At the hybrid DFT (HSE06) level, PbSnAgYS4 [P2/m, no. 10] (remark: doubtful: it includes the strain energy of another functional's geometry) shows an excess enthalpy over a mechanical mixture of P2/m YAgSn2S4 and P2/m YAgPb2S4 of -8.822 meV per atom.